r2SCAN+rVV10 predicts that the reaction Al-O + NH3 → Al-NH2 + H-O of one molecule with one Al-O bond in LaAlO<sub>3</sub> in the amorphous state (product, at a typical 1.81 Å Al–O bond, attacked Al bonded to 4 O, leaving O to 2 Al and 2 La at 94°, 97° and 158° to the bond) (remark: a learned potential made the glass; other bonds change too; the attacked bond doesn't fully break; the search may have missed a lower form) has an Al(attacked)–O(leaving) distance of 1.94 Å, an Al–N_mol distance at the attacked Al of 2.01 Å, a distance between the N of the molecule and the transferred H of 2.45 Å and a d(O_leaving–H_transferred) of 1.00 Å.